First-principles data

Q: What does r²SCAN give for an O atom (neighbours Zn at 1.91 Å (which has 4 O), Zn at 1.97 Å (4 O), Zn at 2.01 Å (5 O), In at 2.30 Å (6 O); 2.37 Å from the defect) with the most spin in its sphere at interstitial H (charge 0; as H on metal; nearest metals Zn at 1.6 Å, Zn at 1.8 Å, Zn at 2.4 Å, Zn at 3.2 Å and Zn at 3.3 Å) in amorphous mixed oxide of indium, gallium and zinc in the atomic proportions 5:1:6 (remark: a learned potential made the glass; the structure isn't a minimum in HSE06; this form is never the stable one in HSE06)?
A: The isotropic hyperfine interaction constant of the ¹⁷O nucleus is -37.0 MHz, the smallest-magnitude principal value of the ¹⁷O hyperfine tensor is 2.0 MHz, the ¹⁷O HFC tensor principal value of intermediate magnitude is 2.0 MHz and the largest-magnitude ¹⁷O A-tensor principal component is -115 MHz.

Task: estimate the detailed balance with unit sticking on rev-vdW-DF2 result for adsorbed PF3 on Si-terminated CoSi2(111) (remark: this method missed its lab check on binding energies).
Answer: log10(k_des/s⁻¹) at 200 °C 4.8, log10(k_des/s⁻¹) at 300 °C 6.9 and log10(k_des/s⁻¹) at 400 °C 8.3

Q: What does transition-state theory on optB88-vdW//r2SCAN+rVV10 give for the reaction O-H* + HfCp(NMe2)3 → O-Hf(C5H5)(NMe2)2* + HNMe2 (HfCp(NMe2)3 = (cyclopentadienyl)tris(dimethylamido)hafnium) at a full inhibitor layer of hexafluoroacetylacetone (enol) (bound by Hhfac + OH* → C5HO2F6* + H2O; 2.5 per nm²), less one molecule per cell, on amorphous HfO2 film surface with an areal OH density of 6.7/nm² (1.19 nm² slab cell, gas phase at 10 Pa) (remark: not checked against measurements; from a constrained structure, not a true saddle; one patch of a glass that a learned potential made; the reference layer relaxed to a lower form; with estimated vibrations)?
A: The log₁₀ of the net reaction rate per surface site (s⁻¹) at 150 °C, side reactions ignored is -4.1, the log₁₀ of the net reaction rate per surface site (s⁻¹) at 250 °C, side reactions ignored is -4.6 and the log₁₀ of the net reaction rate per surface site (s⁻¹) at 350 °C, side reactions ignored is -5.0.

Task: estimate the ωB97X-D3(BJ) result for gaseous IrOBr4⁻ (triplet, anion of: tetrabromooxoiridium).
Answer: R_Ir–O 1.722 angstrom, Ir–Br distance (center to ligand) 2.447 angstrom, smallest Br–Ir–Br valence angle 88 degrees, widest Br–Ir–Br angle 161 degrees and angle Br-Ir-O 99 degrees

Task: estimate the transition-state theory on ωB97M-V//r2SCAN+rVV10 result for (2,4-dimethylpentadienyl)(ethylcyclopentadienyl)ruthenium adsorbed on a full inhibitor layer of (dimethylamino)trimethylsilane (bound by SiMe3(NMe2) + H* → SiC3H9* + C2H7N; 2.8 per nm²) on amorphous SiO2 film surface with an areal OH density of 4.1/nm² (1.45 nm² slab cell, gas phase at 10 Pa) (remark: not checked against measurements; one patch of a glass that a learned potential made; the slab has a lower form; with estimated vibrations).
Answer: log10 θeq of the intact molecule at 250 °C, neglecting reactions -8.7

Q: What does rev-vdW-DF2//r2SCAN+rVV10 give for the reaction Ru(tmm)(CO)3 → Ru(tmm)(CO)2* + CO (Ru(tmm)(CO)3 = tricarbonyl(trimethylenemethane)ruthenium) at a full inhibitor layer of (dimethylamino)trimethylsilane (bound by SiMe3(NMe2) + H* → SiC3H9* + C2H7N; 2.7 per nm²) on amorphous MoO3, OH coverage 4.1 nm⁻² (native MoOx model) (simulation cell cross-section 1.46 nm²) (remark: not checked against measurements; one patch of a glass that a learned potential made)?
A: The transition-state energy referenced to the reactants at infinite separation is 1.65 eV, the ETS − EIS, with the adsorbed state as initial state (IS) is 2.07 eV, the ΔETS, inhibited minus uninhibited surface, each at its best site is 0.44 eV, the E(adsorbed products) − E(separated reactants) is 1.39 eV and the energy of the separated products relative to the separated reactants is 1.56 eV.

Q: What does LAK on r2SCAN geometries give for an O atom (bonded to 1 Ga and 2 Zn; 2.85 Å from the defect) at an O vacancy holding two H (charge +2; as one H on metal and a hydroxyl; the missing O was bonded to 1 In and 3 Zn; nearest metals Zn at 2.0 Å, Zn at 2.0 Å, In at 2.1 Å, Zn at 2.4 Å and Zn at 3.6 Å) in amorphous mixed oxide of indium, gallium and zinc in the atomic proportions 1:1:2 (remark: such values missed their lab check; a learned potential made the glass)?
A: The ¹⁷O quadrupolar coupling constant C_Q is 5.02 MHz.

Q: What does RPBE ΔSCF on r2SCAN+rVV10 geometries give for a C atom (bonded to 3 H and Al; one of 2 alike) of intact adsorbed AlMe3 on pristine copper (111) substrate (1.14 nm⁻² coverage) (remark: not checked against measurements)?
A: The chemical shift of the carbon 1s binding energy relative to carbon bound to 3 H and Al in vapour-phase trimethylaluminium, after adding the work function that the surface has before adsorption is -1.88 eV.

Q: What does harmonic transition-state theory on RPBE//rev-vdW-DF2 give for the reaction TiCl2* + H* → TiCl* + HCl* on Al-terminated Al3Ti(110)?
A: The log10 of the forward rate constant in s⁻¹ at 200 °C, per site at unit coverages is -2.7, the log10 of the forward rate constant in s⁻¹ at 300 °C, per site at unit coverages is 0.3, the log10 of the forward rate constant in s⁻¹ at 400 °C, per site at unit coverages is 2.4 and the common logarithm of the rate constant of the back reaction in s⁻¹ per site, at 300 °C and unit coverages is 11.5.

Task: estimate the HSE06 result for an interstitial nickel atom in magnesia (space group Fm-3m) (remark: a lower state may be missing; this method missed its lab check on levels).
Answer: zero-phonon line for hole capture in charge state 0 4.27 eV, reorganisation energy λ for hole capture by a centre of charge 0 1.41 eV, average vibrational quantum for hole capture by a center of charge 0 62 meV, classical NMP hole-capture barrier (initial charge state 0) 1.45 eV, PL peak position for radiative hole capture by the 0 charge state 2.86 eV and full width at half maximum of the emission band at 300 K for hole capture at charge 0 0.76 eV

Task: estimate the HSE06 ΔSCF on r2SCAN geometries result for the sulfur-tin pair (S_Si–Sn_Si) in diamond cubic silicon (charge +2, atom: Si with 3 Si at 2.35 to 2.37 Å and 1 S at 2.39 Å, 2.4 Å from the defect) (remark: such values missed their lab check; one k-point can split like atoms by about 0.3 eV; the frozen core may make Si's shifts 10 to 20% too large).
Answer: binding-energy shift of the Si 2p photoemission peak from its position in the defect-free material 1.64 eV

Task: estimate the PBEsol + transition-state theory with r2SCAN vibrations result for the silicon self-interstitial in dinickel silicide (space group Pnma) (remark: the same calculation in r2SCAN missed its lab check on diffusion in compounds; its lowest form is Si on Ni's site plus Ni interstitial).
Answer: log10 Dd ∥ a (defect diffusivity in cm²/s, T = 300 °C) -9.5

Q: What does optB88-vdW//rev-vdW-DF2 give for COH on β-Mo2N(001) with both Mo and N atoms in the terminating layer (remark: the same calculation in rev-vdW-DF2 missed its lab check)?
A: The formation energy w.r.t. CH4(g) + H2O(g) + H2(g) is 1.00 eV.

Q: What does LDA give for monoclinic (P21/c) HfO2 with Y on 12.5% of the cation sites and compensating vacancies on 3.12% of the O sites, with the dopants clustered on neighbouring sites (Hf28Y4O62 periodic cell, no epitaxial constraint, relaxed lattice)?
A: The mean static k value at fixed strain is 16.8, the minimum principal value of the static relative permittivity tensor at fixed strain is 14.5, the intermediate principal low-frequency dielectric constant at constant strain, ionic plus electronic is 17.2 and the maximum principal value of the clamped static dielectric tensor (constant strain) is 18.9.

Q: What does RPBE-D3//r2SCAN+rVV10 give for ZnEt2 adsorbed on bare rutile TiO2(110) (coverage 0.87 per nm², reacted: split into ZnC2H5 (on O) and C2H5 (on Ti), 1 Zn-C bond opened) (remark: not checked against measurements; depends on the slab's thickness; other products may be lower)?
A: The reactive adsorption energy relative to the gas-phase molecule (negative = exothermic) is -1.11 eV.

Q: What does RPBE on r2SCAN geometries give for Ta migration by the vacancy mechanism in Ti5Si3 (space group P63/mcm) (on Ti's site, paired with a vacancy of Ti) (remark: not checked against measurements)?
A: The solute–vacancy binding enthalpy at 0 K (positive when the pair is bound) is 0.03 eV.

Task: estimate the harmonic transition-state theory on RPBE//rev-vdW-DF2 result for the decomposition step of surface-bound cyclic CH(O)CHCHCHCHCH to cyclic CCHCH(O)CHCHCH plus adsorbed H on Ir(211).
Answer: log10 of the forward rate constant in s⁻¹ at 200 °C 4.7, log10 of the forward rate constant in s⁻¹ at 300 °C 6.1, log10 of the forward rate constant in s⁻¹ at 400 °C 7.2 and common logarithm of the rate constant of the back reaction in s⁻¹ per site, at 300 °C and unit coverages 8.2

Task: estimate the rev-vdW-DF2//r2SCAN+rVV10 result for bis(ethylcyclopentadienyl)ruthenium adsorbed on a full inhibitor layer of HCOOH (bound by HCOOH → CHO2* + ½ H2; 7.6 per nm²), less one molecule per cell, on clean (0001) surface of ruthenium (simulation cell cross-section 1.57 nm²) (remark: not checked against measurements).
Answer: energy change on adsorption of the intact molecule (negative if bound) -0.74 eV

Q: What does HSE06 on r2SCAN geometries give for an In atom (neighbours O at 2.05, 2.07, 2.11, 2.15 and 2.17 Å; nearest metal Zn at 3.05 Å; 3.72 Å from the defect) at interstitial H (charge 0; as H on metal; nearest metals Zn at 1.8 Å, In at 2.7 Å, In at 3.0 Å, Zn at 3.4 Å and Zn at 3.5 Å) in low-density non-crystalline InGaZnO4 (mass density 5.24 g/cm³) (remark: a learned potential made the glass; this method's Ga and In couplings were 30 to 70% too small in two measured radicals; the isotropic part lacks core polarization; this form is never the stable one in HSE06)?
A: The A_iso(¹¹⁵In) is -29.3 MHz, the ¹¹⁵In HFCC (smallest-magnitude principal component) is -28.9 MHz, the ¹¹⁵In HFCC (intermediate-magnitude principal component) is -29.1 MHz and the ¹¹⁵In hyperfine interaction along the principal axis of strongest coupling is -30.0 MHz.

Task: estimate the PBEsol on rescaled r2SCAN geometries result for an interstitial hydrogen atom in rhodium silicide (space group Pnma) (additional low-energy H_i geometry, neighbours Rh ×2 and Si ×2, nearest pristine-lattice Rh site at 1.55 Å) (remark: not checked against measurements).
Answer: ZPE-uncorrected site energy measured from the r2SCAN-preferred hydrogen site (coordination of 3 Rh and 3 Si) 0.15 eV

Q: What does rev-vdW-DF2//r2SCAN+rVV10 give for the reaction Cl* + H* → HCl(g) (recombinative desorption) at the two atoms of one dimer (Si-Cl and Si-H) on Si(001)-(2×1) with spectator H adatoms and a single Ga atom buried directly below the reaction site (periodic surface cell, 2.36 nm²) (remark: not checked against measurements)?
A: The reaction energy including product desorption is 2.26 eV, the reaction energy with products still adsorbed is 2.07 eV and the energy of desorption of the gaseous product is 0.19 eV.

Q: What does r2SCAN+rVV10 give for rutile-phase TiO2 with 2 substitutional Si on the Ti sublattice per 8-formula-unit supercell (Cm (No. 8), one SQS, σij = 0, ideal rutile frame with a ≤ b) (remark: not checked against measurements)?
A: The cell length a is 4.519 angstrom, the cell parameter along the b axis is 4.519 angstrom, the c-axis length is 2.883 angstrom, the cell volume per formula unit is 29.42 Å3 and the maximum absolute deviation of the lattice angles α, β, γ from 90° is 1.4 degrees.

Task: estimate the DD-PBE0 on HSE06 geometries result for As on Si's site next to interstitial O in 4H-SiC (space group P63mc) (4H polytype, charge 0, spin 1/2, on the quasi-cubic site of Si, about C1 symmetry, nucleus: C with 4 Si at 1.86 to 1.88 Å, 1.86 Å from the atom with the most spin) (remark: this charge is never the stable one; probably depends on the cell's size).
Answer: Voronoi spin population of the atom 0.025 electrons

Task: estimate the rev-vdW-DF2 with spin-orbit coupling result for 5-layer MoS2 with AbA CaC AcA CbC BcB stacking (stacking listed bottom to top, anions in uppercase) (remark: not checked against measurements).
Answer: valence band maximum at the Γ point with respect to the top-surface vacuum level -5.570 eV, projected weight of the highest-energy valence band state on layer 1 from the bottom 4 %, projected weight of the highest-energy valence band state on layer 2 from the bottom 17 %, projected weight of the highest-energy valence band state on layer 3 from the bottom 33 %, projected weight of the highest-energy valence band state on layer 4 from the bottom 36 % and projected weight of the highest-energy valence band state on layer 5 from the bottom 9 %

Task: estimate the r2SCAN with HSE06 band edges result for B on O's site in cubic Y2O3 (space group Ia-3) (in the growth that favours it most, with chemical potentials relative to the elements of -0.95 eV for B and -6.46 eV for O) (remark: not checked against measurements).
Answer: defect formation energy at the valence band maximum (q = -3) 18.75 eV and ΔHf (EF = E_VBM + Eg/2) 0.47 eV

Task: estimate the ωB97M-V//r2SCAN+rVV10 result for AlEt3 adsorbed on amorphous Al2O3 with 7.2 OH per nm² (undissociated, 0.90 molecules/nm²) (remark: not checked against measurements; one small patch, and a learned potential made the glass; counts from the monomer, though the vapour can be largely dimers; the surface is metastable, as it has a lower form).
Answer: adsorption energy (negative if bound) -2.03 eV

Q: What does r²SCAN give for a Ga atom (with a share of the trapped electrons; neighbours O at 1.89, 1.94 and 1.95 Å; nearest metal In at 2.81 Å; 1.81 Å from the defect) at an O vacancy holding one H (charge -1; as H on metal; the missing O was bonded to 1 In, 2 Ga and 1 Zn; nearest metals Ga at 1.8 Å, In at 2.0 Å, In at 2.2 Å, Zn at 2.5 Å and In at 3.2 Å) in amorphous In-Ga-Zn oxide (In:Ga:Zn = 1:2:1) (remark: such values missed their lab check; a learned potential made the glass; the structure isn't a minimum in HSE06; metals trap two of the electrons, and in HSE06 such forms are almost never as stable as charge +1)?
A: The quadrupole interaction constant C_Q of the ⁷¹Ga nucleus is -18.1 MHz and the asymmetry parameter of the nuclear quadrupole interaction is 0.57.

Task: estimate the r2SCAN+rVV10 result for CH3 adsorbed on the (0001) face of β-Si3N4 carrying 6.0 × 10¹⁴ cm⁻² NH2 and 6.0 × 10¹⁴ cm⁻² NH (undissociated, 0.67 molecules/nm²).
Answer: E_def,surf 0.00 eV, deformation energy of the adsorbate 0.00 eV, interaction energy between the deformed adsorbate and the deformed surface -0.15 eV, ΔEc,nl on adsorption (nonlocal dispersion term) -0.09 eV, ΔZPVE upon adsorption 0.03 eV and highest-frequency harmonic mode of the adsorbate 3284 cm-1

Q: What does PBE0-D3(BJ) give for the gas-phase reaction Zr(OMe)3(SH) → Zr(OMe)3 + SH (remark: not checked against measurements)?
A: The bond dissociation enthalpy (BDE) at 298 K is 375.7 kJ mol⁻¹ and the reaction entropy ΔSr (298 K, 1 bar) is 154 J/(mol K).

Q: What does r2SCAN+rVV10 on rescaled PBEsol geometries give for metallic rhodium(223) (space group Fm-3m) (unreconstructed (111) vicinal) (remark: not checked against measurements; run without spin, though a magnetic state lies lower)?
A: The vacuum work function is 5.03 eV.
In experiments on Rh (fcc, Fm-3m), the work function is 4.75 eV (polycrystal).

Task: estimate the r²SCAN result for the 84 O atoms in amorphous Ga-Zn oxide (Ga:Zn = 1:2) (defect-free, quenched sample 1) (remark: not checked against measurements; a learned potential made the glass).
Answer: std dev of initial-state ΔBE(O 1s) over atomic sites 0.40 eV, minimum minus mean O 1s binding energy in the initial-state approximation -0.92 eV and highest initial-state O 1s core-level shift (CLS) with respect to the atoms' mean binding energy 1.04 eV

Q: What does scalar-relativistic PBE0 give for an isolated system of one neutral lithium atom and one neutral calcium atom (ΔE = E_pair − ΣE_atom, lowest electronic state identified) (remark: not checked against measurements)?
A: The interaction energy at a separation of 2.2 Å is 1.064 eV, the interaction energy at a separation of 2.4 Å is 0.633 eV, the interaction energy at a separation of 2.6 Å is 0.209 eV, the interaction energy at a separation of 2.8 Å is -0.103 eV and the interaction energy at a separation of 3 Å is -0.278 eV.